Calculated properties

The point defect Zn<sub>Ta</sub> in TaS<sub>2</sub> [R-3m] (12.5% Zn) was studied in rev-vdW-DF2 (remark: doubtful), where its density of states within about 0.4 eV of the Fermi level equals 0.376 states/eV per atom.

Within BEEF-vdW, the point defect Cd<sub>Mn</sub> in Mn<sub>2</sub>Co<sub>4</sub>AlGe [R-3m] (1 in 8) is found to have a density of states within about 0.4 eV of the Fermi level of 0.627 states/eV per atom, a spin polarisation near the Fermi level of 37.12 %, a net spin moment of the cell of 32.2 μB and a largest spin moment on one atom of 2.922 μB.

Within OFR2, TiMoMn<sub>4</sub> [F-43m] is found to have a density of states within about 0.4 eV of the Fermi level of 1.403 states/eV per atom.

Within WC, Ta<sub>2</sub>Nb<sub>4</sub>MoW<sub>5</sub> [Cm] is found to have a density of states within about 0.4 eV of the Fermi level of 0.728 states/eV per atom.

The neutral point defect Va<sub>Mo</sub> (next to 8 Mo) in TiNb<sub>2</sub>Mo<sub>3</sub> [Cmm2] (24-atom cell) was studied in WC, where its density of states within about 0.4 eV of the Fermi level equals 1.098 states/eV per atom.

Within r2SCAN, the point defect Cl<sub>F</sub> (4-fold site) in Rb<sub>2</sub>NaNbOF<sub>5</sub> [I4mm] (1 in 20) (remark: doubtful: the average over energy may be far from the value at the Fermi level itself, and can even change the other way) is found to have a density of states within about 0.4 eV of the Fermi level of 0.280 states/eV per atom.

Cr3Si-type Ta<sub>3</sub>Pt was studied in BEEF-vdW, where its density of states within about 0.4 eV of the Fermi level equals 1.020 states/eV per atom.

Within PBEsol, the point defect Al<sub>B</sub> in MnB<sub>2</sub> [P6/mmm] (1 in 16) is found to have a density of states within about 0.4 eV of the Fermi level of 0.303 states/eV per atom, a spin polarisation near the Fermi level of 6.03 %, a net spin moment of the cell of 0.371 μB and a largest spin moment on one atom of 2.123 μB.

Within r2SCAN, Pt<sub>2</sub>Ge [P31m] is found to have a density of states within about 0.4 eV of the Fermi level of 0.196 states/eV per atom.

Within optPBE-vdW, the point defect Bi<sub>Sb</sub> in Zr<sub>5</sub>Al<sub>2</sub>Sb [Fmmm] (1 in 4) is found to have a density of states within about 0.4 eV of the Fermi level of 1.154 states/eV per atom.

Within vdW-DF2, a neutral S-on-Mo antisite in WTiMo2S8 [Imm2] (24-atom cell) is found to have a density of states within about 0.4 eV of the Fermi level of 0.417 states/eV per atom.

Within LDA, YCu<sub>4</sub>Zn<sub>2</sub> [I4/mmm] is found to have a density of states within about 0.4 eV of the Fermi level of 0.413 states/eV per atom.

Al substituting for Ge (site 1 of 2) in Ni2Ge [P-62m] (1 in 9) was studied in HSE06 (remark: doubtful: it relaxed to a cell whose proportions differ from the given one's by over 8%), where its density of states within about 0.4 eV of the Fermi level equals 0.267 states/eV per atom.

Within PBEsol, the point defect Ga<sub>Al</sub> (site 4 of 7) in WAl<sub>4</sub> [Cm] (1 in 24) is found to have a density of states within about 0.4 eV of the Fermi level of 0.334 states/eV per atom.

The neutral point defect Va<sub>Sr</sub> in BaSrAu<sub>4</sub> [P6/mmm] (24-atom cell) was studied in rMS-RPBEl, where its density of states within about 0.4 eV of the Fermi level equals 0.274 states/eV per atom.

Within PBEsol, the neutral point defect Mg<sub>La</sub> in SrMgLaIn [F-43m] (32-atom cell) is found to have a density of states within about 0.4 eV of the Fermi level of 0.721 states/eV per atom.

ScRh<sub>2</sub>PtB [P4/mmm] was studied in PBEsol, where its density of states within about 0.4 eV of the Fermi level equals 0.163 states/eV per atom.

Within HSE06, a neutral Ge interstitial in LaCoIrGe2 [I-4m2] (25-atom cell) is found to have a density of states within about 0.4 eV of the Fermi level of 0.289 states/eV per atom.

Within HSEsol, the neutral point defect Va<sub>Co</sub> (next to 6 Al and 2 Ga) in Co<sub>6</sub>GaAl<sub>5</sub> [Cmmm] (36-atom cell) (remark: doubtful: the average over energy may be far from the value at the Fermi level itself, and can even change the other way) is found to have a density of states within about 0.4 eV of the Fermi level of 0.199 states/eV per atom.

The point defect S<sub>N</sub> in Y<sub>4</sub>CNSe<sub>2</sub> [P2/m] (1 in 4) was studied in LDA, where its density of states within about 0.4 eV of the Fermi level equals 0.275 states/eV per atom.

Within AM05, CaHf<sub>2</sub>Ni<sub>9</sub> [C2/m] is found to have a density of states within about 0.4 eV of the Fermi level of 1.103 states/eV per atom and a largest spin moment on one atom of 0.000 μB.

Within r2SCAN, La4CoBi2 [Cmmm] is found to have a density of states within about 0.4 eV of the Fermi level of 0.637 states/eV per atom, a shear modulus (Hill average) of 16.77 GPa, a Young's modulus (Hill average) of 44.80 GPa, a Poisson's ratio (Hill average) of 0.336, a longitudinal speed of sound in a polycrystal of 2.925 km/s and a transverse speed of sound in a polycrystal of 1.455 km/s.

The point defect Ga<sub>Sn</sub> in LaPt<sub>3</sub>Sn [P2] (1 in 6) was studied in PBEsol (remark: doubtful: it relaxed to a cell whose proportions differ from the given one's by over 8%), where its density of states within about 0.4 eV of the Fermi level equals 0.409 states/eV per atom.

Within SCAN+rVV10, the point defect H<sub>O</sub> in IrO<sub>2</sub> [Pa-3] (12.5% H) is found to have a density of states within about 0.4 eV of the Fermi level of 0.465 states/eV per atom.